With r2SCAN+rVV10, we obtain for the reaction Ti-O + HF → Ti-F + H-O of one molecule with one Ti-O bond in amorphous SrTiO3 (at one 1.8 Å bond picked as typical, with the attacked Ti bonded to 4 O, and the leaving O to 1 Ti and 3 Sr at angles of 109°, 114° and 124° to the bond) (remark: a learned potential made the glass; other bonds change too; the molecule falls apart with no barrier; the attacked bond doesn't fully break) a ΔE_ZPE for the reaction (starting from the free gas and the empty glass) of 0.12 eV.
Calculations on the reaction N-W(NtBu)2(NMe2)* + NH3 + NH3 → N-W(NtBu)2(NH2)* + HNMe2 + NH3 (co-reactant's ligand exchange; following N-H* + W(NtBu)2(NMe2)2 → N-W(NtBu)2(NMe2)* + HNMe2; the grafted W is bonded to one NH of the surface) on β-phase Si₃N₄(0001) at coverages of 6.0 NH₂ nm⁻² and 6.0 NH nm⁻² (calculated in a cell of 1.50 square nanometers) with rev-vdW-DF2//r2SCAN+rVV10 (remark: r2SCAN+rVV10 missed its lab check on barriers; a higher saddle may lie on the way) yield a ΔE‡ relative to the adsorbed reactants of 1.86 eV, an E(TS) − E(separated reactants) of 1.16 eV and a back-reaction barrier from the surface-bound products of 0.78 eV.
With ωB97M-V//r2SCAN+rVV10, we obtain for the reaction O-H* + ZnEt2 → O-ZnEt* + C2H6 (first ligand exchange) on amorphous Al₂O₃ with 7.2×10¹⁴ OH/cm² (cell cross-section 1.11 nm² parallel to the surface) (remark: not checked against measurements; one patch of a glass that a learned potential made) an adsorption energy of the reactant before it reacts (negative values mean binding) of -1.13 eV, an energy of reaction between isolated reactants and isolated products of -2.00 eV, a reaction energy ΔE, separated reactants → separated products, at the most favorable site found of -2.12 eV, an E_rxn with the gaseous product still adsorbed, relative to the separated reactants of -2.38 eV and an energy needed to release the adsorbed product into the gas phase of 0.38 eV.
Calculations on Li migration by the vacancy mechanism in Pd2Si [P-62m] (on Pd's site, paired with a vacancy of Pd) with PBEsol on r2SCAN geometries (remark: not checked against measurements; the whole cell distorts, so it may depend on the cell's size; activation energies built on it missed their lab check) yield an in-plane migration barrier, (001) plane of 1.49 eV, an upper bound on the 3D migration barrier of 1.54 eV and an E_saddle,max (solute hops) − E_min (solute–vacancy pair) of 0.83 eV.